Simulation summary

[HSE06, as a correction to r2SCAN+rVV10] In6 Ir1 O12(0001) surface (R-3): ionisation energy calculated with HSE06 = 7.49 eV, depth of the HSE06 conduction band edge below the vacuum level at the most stable surface = 5.61 eV
[r2SCAN+rVV10] Ba1 Bi2 Pd2 (P21/m): theoretical density = 9.80 g/cm^3, energy relative to competing phases = -56 meV per atom, cohesive energy (E_coh) = 3.95 eV atom⁻¹, density of states at the Fermi energy = 0.49 per eV per atom
[r²SCAN] Ba2 Hf6 N9 (P-31m): incompressibility = 157 GPa
[r²SCAN] Au1 Nb1 Ru1 (Pmma): average volume per atom = 16.4 Å3/atom
[r²SCAN] ZrSi2-type LuGe2: average volume per atom = 20.1 Å3/atom
[r²SCAN] Cu8 Ge3 Ni1 (P63): enthalpy of formation = 0.02 eV atom⁻¹
[r2SCAN+rVV10] Ca1 Mg1 S2 (Fd-3m): shear modulus = 47 GPa, Young's modulus (Y) = 115 GPa
[HSE06] potassium trimolybdate (K2Mo3O10) (Pnma): computed band-gap energy = 4.29 eV
[r2SCAN, of the electrons alone, at long wavelengths] Bi1 O3 Y1 (R-3): refractive index anisotropy (Δn) = 0.105, refractive index n = 2.063
[r²SCAN] C6 In4 Ti9 (P-3m1): average volume per atom = 14.0 Å3/atom
[r2SCAN+rVV10] B2 Ba5 Be1 N6 (I4/mmm): computed band-gap energy = 1.57 eV
[r²SCAN] HgTiTeO6 (P312): enthalpy of formation = -1.66 eV atom⁻¹
[r²SCAN] O9 Rb2 Si4 (P63/m): theoretical density = 3.77 g/cm^3, energy relative to competing phases = 6 meV per atom, cohesive energy (E_coh) = 5.90 eV atom⁻¹; vs experimental value: O9 Rb2 Si4 (amorphous): density 2.862 g/cm³
[r²SCAN] Al1 C1 U2 (P63/mmc): magnetization M = 0.00 μ_B/atom
[r²SCAN] Nb3 Ni5 O12 (R3): incompressibility = 191 GPa
[r²SCAN] Cr3 Si1 Te3 (P63/m): shear modulus = 25 GPa, Young's modulus (Y) = 63 GPa
[r²SCAN] Ti3Ru4Ge (Im-3m): magnetization M = 0.00 μ_B/atom
[r²SCAN] Ca1 Ge1 Mn2 Na2 O12 V2 (I41/acd): largest site-resolved magnetic moment = 3.24 Bohr magnetons, magnetic energy difference ΔE = E_other − E_FM (lowest-energy other order) = -7.4 meV per magnetic atom
[r²SCAN] Al1 Co3 Si3 (Ia-3d) (remark: the magnetic order is undecided): largest site-resolved magnetic moment = 0.10 Bohr magnetons, saturation magnetic polarisation J_s = 0.04 T, Fermi-level spin polarization magnitude = 61 %, magnetic energy difference ΔE = E_other − E_FM (lowest-energy other order) = 1.5 meV per magnetic atom
[r²SCAN] HfTa2N5 (Cmcm) (remark: the magnetic order is undecided): largest site-resolved magnetic moment = 0.20 Bohr magnetons, saturation magnetic polarisation J_s = 0.09 T, Fermi-level spin polarization magnitude = 61 %, magnetic energy difference ΔE = E_other − E_FM (lowest-energy other order) = 3 meV per magnetic atom
[r²SCAN] Hf19Os25Ga11 (I4), dilute Cu solute: solution energy of Cu = 1.25 eV, ΔH_sol(Cu) at saturation = 1.25 eV, Cu-induced volume change per dopant atom = 0.6 Å³, heat of solution at saturation minus that from the element = 0.00 eV
[r2SCAN+rVV10] Al6 Cd2 Te11 (P1): shear modulus = 18 GPa, Young's modulus (Y) = 46 GPa
[r²SCAN] Ho1 Os1 Re3 Sc1 (P63mc): incompressibility = 231 GPa
[r²SCAN] Hf2TlB3 (P-6m2): shear modulus = 96 GPa, Young's modulus (Y) = 239 GPa